ScVIr5SnB2 (space group Pmc21) by r2SCAN → modulus of elasticity in shear 117 GPa, Young's modulus 302 GPa
Y3Co6Al2 (space group Im-3m) by r2SCAN → volume 16.1 Å^3/atom
YBiO4 (space group P2/c) by r2SCAN → magnetic moment 0.00 μ_B/atom
SrNi2O4 (space group P21/m) by r²SCAN+U → modulus of elasticity in shear 55 GPa, Young's modulus 144 GPa